First-principles data

- Cs2AgCl(001) (space group Cmcm, No. 63), 19.5 Å thick: DFT-r2SCAN mean NN distance 3.284 Å, extent of the slab's atomic coordinates along the surface normal 17.79 Å, minimum distance between any two atoms 2.836 Å
- InGeTe (space group R-3m, No. 166), 2D sheet, 2L: r2SCAN+D3(BJ) E_vac − E_CBM 4.96 eV
- Zn3Al (space group R-3m, No. 166): DFT-PBEsol DOS within ~0.2 eV of E_F 0.299 states/eV per atom, avg. Fermi velocity v_F 11.02 10⁵ m/s
- Mg2Zn2S3Se (space group R3m, No. 160), Cu replacing Zn (Cu_Zn) (next to 4 S), 1/8 substitution: SevenNet-l3i5 (machine-learned potential) substitutional energy 1.52 eV
- TiAu9 (space group C2/m, No. 12): PET-OMat-S (machine-learned potential) lowest zone-center optical phonon frequency (negative if imaginary) 35.26 1/cm
- Ru4NiAl3Ge2 (space group C2/m): DFT-HSE06 atomic volume 12.9 Å³/atom
- Pt5Cu4 (space group P1, No. 1), neutral Cu vacancy (V_Cu) (site 2 of 4), simulation box of 36 atoms: DFT-PBEsol DOS within ~0.4 eV of E_F 0.842 states/eV per atom
- Mg6ZnAl (space group P-6m2, No. 187): HSE03 DOS within ~0.4 eV of E_F 0.338 states/eV per atom
- In6P2As3Sb (space group C2), neutral Sb-on-P antisite (site 1 of 2), 36-atom cell, from the pure elements: DFT-HSE06 (remark: doubtful: it includes the strain energy of another functional's geometry) energy of formation 0.34 eV
- CoC4N2H4Cl2, 2D sheet: DFT (LDA) largest single-site spin moment (m_max) 2.496 μ_B
- Na4Cd4As3P (space group P-43m, No. 215): DFT-PBEsol E_form -0.31 eV atom⁻¹
- ordered Mg3In0.5Al0.5 (space group P4/mmm, No. 123), Sn replacing Mg (Sn_Mg) (next to 4 In and 8 Mg), 1/24 substitution: DFT-r2SCAN substitutional energy 0.08 eV
- Ba6Mg2In (space group Fmmm): BEEF-vdW DOS within ~0.4 eV of E_F 1.103 states/eV per atom
- MgSc4PtCu2(10-10) (space group R-3m, No. 166), 6.7 Å thick: DFT-r2SCAN workfunction 3.38 eV
- KNaSr2Br6 (space group R3, No. 146), neutral Br vacancy (V_Br) (site 2 of 2), 30-site supercell, all Δμ = 0 relative to the elemental phases: PET-OMat-S (machine-learned potential) energy of formation 3.82 eV
- wurtz-stannite MgCu2SiSe4, Pb replacing Si (Pb_Si), 1/4 substitution: BEEF-vdW (remark: doubtful) calculated largest E_g near the Fermi energy 0.613 eV
- In7GaAs5Sb3 (space group Pm, No. 6), neutral As on the Sb site (As_Sb) (site 2 of 3), simulation box of 32 atoms: DFT-HSE06 calculated HOMO-LUMO energy gap ΔE_HL 0.071 eV
- CaAu6Ge2 (space group P4/mmm), neutral Ca interstitial, 36-atom cell: DFT (LDA) DOS within ~0.4 eV of E_F 0.307 states/eV per atom
- La2TaNbO8 (space group C2): GW (G0W0@HSE06) calculated E_gap 5.95 eV
- Ba2MgAu4Ge3 (space group C222), As substituting for Ge (5-fold site), 1 in 9: DFT-PBEsol substitutional energy -0.23 eV
- Pt2Si3 (space group P6_3/mmc, No. 194), Pb replacing Pt (Pb_Pt), 6.25% Pb-doped: DFT-r2SCAN DOS within ~0.4 eV of E_F 0.251 states/eV per atom
- TaRu2In (space group P4/mmm): DFT-PBEsol incompressibility 223 GPa
- Ca2HgBr6 (space group C2/m, No. 12), 2D sheet, 3L: HSE06+D3(BJ) (remark: doubtful) hole effective mass m_h* harmonically averaged over directions 0.828 m_0
- Sc4Zn3Al (space group R-3m), (11-20) surface, 4.7 Å film: DFT-r2SCAN γ_surf 1.45 J/m2